crystalline V3WN4/amorphous ZrO2 stack, with 4.5 O/nm² at the interface by DFT (r2SCAN) (remark: a learned potential made the glass) -> work function of the parted electrode 6.048 eV
cubic C(100) on a GeAsSe(001) substrate by r²SCAN+rVV10 -> work of separation 0.22 J/m², shortest distance across 2.08 Å, interface dipole 1.12 eV
HfN(100)/MgO(100) interface by r²SCAN+rVV10 with HSE06 band edges (remark: this method failed a lab check: a barrier's change between two metals on one substrate) -> electron barrier 1.89 eV, hole barrier 4.80 eV
HfRh3/GaP(001) interface by DFT (r2SCAN) -> interface energy 0.09 J/m²
largely disordered Ni3Zr/amorphous ZrO2 stack, with 7 O/nm² at the interface by DFT (r2SCAN) (remark: a learned potential made the glass; this method failed its lab check) -> effective work function 4.090 eV
largely disordered MoY/amorphous HfO2 stack by DFT (r2SCAN) (remark: a learned potential made the glass; this method failed its lab check) -> effective work function 3.416 eV
ScAl3C3(10-12) on a BP(110) substrate by r²SCAN+rVV10 -> work of separation 2.31 J/m², shortest distance across 1.66 Å, interface dipole -1.47 eV
HfNi2Si2/AlGaN2(0001) interface by DFT (r2SCAN) -> interface energy 0.53 J/m²
PtTe–single-layer GeSe interface by r²SCAN+rVV10 -> unrelaxed work of separation 0.379 J/m², spacing 3.314 Å, work function of the contact 4.775 eV, change of vacuum level on adding the sheet -0.026 eV
YZn(100) on a SrMoO4(001) substrate by r²SCAN+rVV10 (remark: this method failed a lab check: work of separation) -> work of separation 1.83 J/m²
GeSb2Te4(0001) on top of hexagonal MoTe2(0001) by r²SCAN+rVV10 with HSE06 band edges -> valence offset (film less substrate) 0.70 eV
Hf3Rh5/GaSb(110) interface by DFT (r2SCAN) -> interface energy 0.68 J/m²